DFT results

r2SCAN run on HfPd2Cu (space group P4/mmm) finished: density of electronic states g(E) within roughly 0.2 eV on either side of the Fermi level = 0.289 states/eV per atom, Fermi-surface average of v_F = 6.775 10⁵ m/s, total energy with respect to the I4/mmm structure = 68.20 meV atom⁻¹
PBEsol+U run on NiKO6I (space group P312) finished: average volume per atom = 14.1 Å³/atom
LDA run on Co6ZrGe4Si2 (space group P-6m2) finished: density of electronic states g(E) within roughly 0.4 eV on either side of the Fermi level = 0.707 states/eV per atom
r2SCAN run on PbCdSn2S4 (space group I4/mmm) finished: average volume per atom = 24.0 Å³/atom